When FeIn2TeSe3 (P1) is calculated with r2SCAN+rVV10, the electron mass (along [011]) is 1.2 m_e, the electron mass (at 16° from the normal to the bc plane) is 2.1 m_e and the electron mass (at 12° from [1−11]) is 18 m_e. When MnTiO3 (C2/m) is calculated with r2SCAN+U, the electron mass (along b) is 1.0 m_e, the electron mass (at 8° from c) is 4.1 m_e and the electron mass (at 8° from the normal to the bc plane) is 13 m_e. We ran r²SCAN on ZrPaN3 (C2/m, no. 12) and found that its electron mass (at 6° from the normal to the ab plane) is 0.73 m_e, its electron mass (along b) is 1.0 m_e and its electron mass (at 6° from a) is 1.3 m_e. When CuAcIO6 (C2, no. 5) is calculated with r²SCAN, the electron mass (at 9° from the normal to the bc plane) is 3.0 m_e, the electron mass (at 9° from c) is 14 m_e and the electron mass (along b) is 24 m_e. When In2O5P (P-1, no. 2) is calculated with r²SCAN, the electron mass (at 11° from b) is 0.36 m_e, the electron mass (at 13° from a) is 0.71 m_e and the electron mass (at 17° from the normal to the ab plane) is 3.6 m_e. When AlYSrSe4 (P21/m, no. 11) is calculated with r2SCAN+rVV10, the electron mass (at 2° from [10−1]) is 0.41 m_e, the electron mass (at 14° from [101]) is 0.57 m_e and the electron mass (along b) is 0.58 m_e. We ran r2SCAN+rVV10 on BiCaSr2P (P4/mmm, no. 123) and found that its electron mass (in the ab plane) is 0.059 m_e and its electron mass (along c) is 0.17 m_e. When CuSmTeS (Pbca, no. 61) is calculated with r²SCAN, the electron mass (along a) is 0.30 m_e, the electron mass (along c) is 0.31 m_e and the electron mass (along b) is 0.40 m_e. We ran r2SCAN+rVV10 on C14H14AgN5O3 (P2/c) and found that its electron mass (at 5° from the normal to the bc plane) is 2.0 m_e and its electron mass (at 5° from c) is 16 m_e. We ran r²SCAN on InGdRb2O4 (P-3m1, no. 164) and found that its electron mass (in the ab plane) is 0.37 m_e and its electron mass (along c) is 1.7 m_e. When Mo2Tl3KO8 (P-3m1, no. 164) is calculated with r²SCAN, the electron mass (in the ab plane) is 1.6 m_e and the electron mass (along c) is 1.8 m_e. We ran r2SCAN+rVV10 on C9H18AgClN6S3 (R3c, no. 161) and found that its electron mass (in the ab plane) is 8.1 m_e and its electron mass (along c) is 6.2 m_e. We ran r2SCAN+U on Mn3NbP4O16 (P1, no. 1) and found that its electron mass (at 3° from [1−10]) is 7.3 m_e. We ran r²SCAN on TiZrBa2S6 (R-3m, no. 166) and found that its electron mass (in the ab plane) is 0.33 m_e and its electron mass (along c) is 0.26 m_e. We ran r²SCAN on LaOSe (Cmce) and found that its electron mass (along c) is 0.34 m_e, its electron mass (along b) is 0.35 m_e and its electron mass (along a) is 15 m_e. We ran r2SCAN+rVV10 on ThHSI (R3m, no. 160) and found that its electron mass (in the ab plane) is 1.2 m_e and its electron mass (along c) is 29 m_e. We ran r²SCAN on CmWN3 (Ama2) and found that its electron mass (along a) is 0.43 m_e, its electron mass (along c) is 0.65 m_e and its electron mass (along b) is 3.5 m_e. We ran r2SCAN+rVV10 on Rb3AcNp2Te6 (C2/m) and found that its electron mass (along b) is 0.38 m_e, its electron mass (at 3° from the normal to the bc plane) is 0.61 m_e and its electron mass (at 3° from c) is 0.83 m_e. We ran r2SCAN+rVV10 on schmitterite (UTeO5) (Pbcm, no. 57) and found that its electron mass (along c) is 4.2 m_e and its electron mass (along b) is 18 m_e. When MoGd2O6 (I-42m, no. 121) is calculated with r²SCAN, the electron mass (in the ab plane) is 2.4 m_e. When PuBaBr6 (R-3, no. 148) is calculated with r2SCAN+rVV10, the electron mass (in the ab plane) is 24 m_e and the electron mass (along c) is 8.9 m_e. We ran r2SCAN+U on ScCeSrO4 (Cmc21, no. 36) and found that its electron mass (along c) is 7.2 m_e. We ran r2SCAN+U+rVV10 on AuMnTl2Br6 (P1, no. 1) and found that its electron mass (at 10° from [1−10]) is 1.0 m_e, its electron mass (at 7° from [110]) is 2.1 m_e and its electron mass (at 7° from the normal to the ab plane) is 2.9 m_e. We ran r2SCAN+rVV10 on Ga3Cu3Te4Se2 (C2, no. 5) and found that its electron mass (at 28° from [10−1]) is 0.086 m_e, its electron mass (at 37° from the normal to the ab plane) is 0.095 m_e and its electron mass (along b) is 0.097 m_e.